DFT results

Within rev-vdW-DF2, Ru(CH2C(CH)CH2) adsorbed on Ru(0001) precovered with 11.8 O per nm² (slab cell with a surface area of 1.02 nm²) (remark: this method missed its lab check on clean surfaces) is found to have a formation energy w.r.t. Ru(s) + CH4(g) + H2(g) of 6.17 eV.
Within rev-vdW-DF2, CH3C(CH)N on the (321) surface of molybdenum (remark: this method missed its lab check) is found to have a reaction energy to form it from the gases CH4, NH3 and H2 of 1.01 eV.